We ran r2SCAN meta-GGA on the Al₂Zn₂Sm(112) surface (space group I4/mmm) (outermost layer Zn, subsurface SmAl₂) and found that its change in distance of the outermost Zn atoms from the slab midplane on relaxation is -0.09 angstrom.
We ran HSE06 hybrid DFT on a La–Lu defect pair (La_Hf–Lu_Hf) in monoclinic HfO₂ (remark: the host may rearrange around La_Hf–Lu_Hf(0)) and found that its binding energy of the complex (positive = bound) for La_Hf[0] + Lu_Hf[0] ⇌ (La_Hf–Lu_Hf)[0] is 0.96 eV.
When the Ca₂SbF(010) surface (space group Cmce) (outermost layer F, subsurface Ca) is calculated with r2SCAN+rVV10, the mean in-plane tensile surface stress is 0.0 N/m.
We ran r2SCAN with HSE06 band edges on a Si-site vacancy (V_Si) in orthorhombic Bi₂SiO₅ (space group Cmc2₁) and found that its E(4+/3+) - E_VBM is 0.27 eV, its E_CBM - E(4+/3+) is 3.75 eV, its E(0/-) - E_VBM is 1.89 eV and its E_CBM - E(0/-) is 2.13 eV.
When a dilute Rh solute in RuSrO₃ (space group I4/mcm) is calculated with r2SCAN meta-GGA (remark: it replaces Ru), the solution energy E_sol at solute saturation is 0.08 eV, the relaxation volume ΔV_rel is 0.4 Å³ per solute atom and the magnetic moment m of the solute is 0.2 Bohr magnetons.
When the Ti₃ZrPb₄O₁₂(110) surface (space group I4mm) (outermost layer a half-occupied layer of O, subsurface Pb₂ZrTiO₂, from the bulk band edges) is calculated with HSE06 hybrid DFT, the ionisation energy is 5.79 eV.
We ran DD-RSH-CAM on N on B's site in Mg3BN3 (space group P63/mmc) and found that its E(2+/+) - E_VBM is 1.31 eV, its E_CBM - E(2+/+) is 2.23 eV, its E(+/0) - E_VBM is 1.39 eV, its E_CBM - E(+/0) is 2.15 eV, its E(0/-) - E_VBM is 3.21 eV and its E_CBM - E(0/-) is 0.33 eV.
When Zr replacing Nd (Zr_Nd) in MoNdO₄Br (space group P1̄) (Wyckoff site 2i, x = 0.1, y = 0.36, z = 0.23) is calculated with r2SCAN with HSE06 band edges (remark: further charges may be stable), the ZPL energy for hole capture by the 0 charge state is 1.93 eV, the Franck–Condon relaxation energy on hole trapping by the 0 charge state is 1.28 eV, the ⟨ħω⟩ (h⁺ capture, initial q = 0) is 57 meV and the classical hole capture barrier (q = 0) is 0.08 eV.
When Cl replacing O (Cl_O) in CsOH·3H₂O (space group P2₁/c) (Wyckoff 4e, fractional coordinates (0.0, 0.71, 0.1), defect formation energy minimized over allowed chemical potentials) is calculated with r2SCAN+rVV10 with HSE06 band edges, the formation energy for EF in the middle of the band gap is 0.93 eV.
We ran r2SCAN+rVV10 on Np₃O₈F₂ (space group P1̄) and found that its net magnetic moment μ is 0.08 μ_B/atom.
We ran HSE06 hybrid DFT on ZrOF2 (space group Pca21) and found that its theoretical monolayer band gap is 5.98 eV.
When a P-on-Se antisite (P_Se) in In₂AgPSe₂ (space group I4̄m2) is calculated with r2SCAN+rVV10 with HSE06 band edges, the number of unpaired electrons (q = 0) is 1 and the number of unpaired electrons (q = -1) is 0.00.